DFT results

amorphous Ta2O5 with a surface OH density of 4.7 nm⁻², reaction O-AlMe2* + H2O → O-AlMe(OH)* + CH4 (co-reactant's ligand exchange; following O-H* + AlMe3 → O-AlMe2* + CH4; the grafted Al is bonded to one O and one OH of the surface), 1.27 nm² supercell
functional: transition-state theory on HSE06-D3(BJ)//r2SCAN+rVV10
remark: r2SCAN+rVV10 missed its lab check on barriers; a lower path may exist; one patch of a glass that a learned potential made
log10 of the barrier-crossing rate in s⁻¹ per vacant site from the gas phase at 100 °C and 1 Torr: -2.3
log10 of the barrier-crossing rate in s⁻¹ per vacant site from the gas phase at 200 °C and 1 Torr: -1.6
log10 of the barrier-crossing rate in s⁻¹ per vacant site from the gas phase at 300 °C and 1 Torr: -1.2
log10 of the barrier-crossing rate in s⁻¹ per vacant site from the gas phase at 400 °C and 1 Torr: -0.8
common logarithm of the rate coefficient in s⁻¹ for reaction from the adsorbed state at T = 100 °C: -1.4
common logarithm of the rate coefficient in s⁻¹ for reaction from the adsorbed state at T = 200 °C: 1.4